Calculated properties

Calculations on a supported Co_4 cluster on bare m-WO₃(001) (most favorable adsorption geometry found, cluster unreacted with the surface) with r2SCAN+rVV10 (remark: this method missed its lab check) yield an E_bind per atom, free-atom reference (positive = stable) of 3.63 eV and a binding energy relative to separate adsorbed clusters of 2 and 2 atoms (positive if bound) of -0.48 eV.
With rev-vdW-DF2, we obtain for a 3-atom Sn nanocluster on the clean (10-10) face of wurtzite-type ZnO (most favorable adsorption geometry found, cluster unreacted with the surface) (remark: the same calculation in r2SCAN+rVV10 missed its lab check; the program warned about an electronic state) an E_bind per atom, free-atom reference (positive = stable) of 3.20 eV.